1. β-Si3N4(0001) with 6.0 OH and 6.0 NH per nm², etch step (*N)2SiF2 + HF(g) → (*N)SiF3 + *NH (HF breaking the Si-N back bond; once the site has reacted with 1 HF; the site also has a dative bond to *NH2), 1.50 nm² cell: r2SCAN+rVV10 (remark: the surface is metastable, as it has a lower form) outward dipole moment of the cell with the products adsorbed, relative to the unreacted surface -0.08 e Å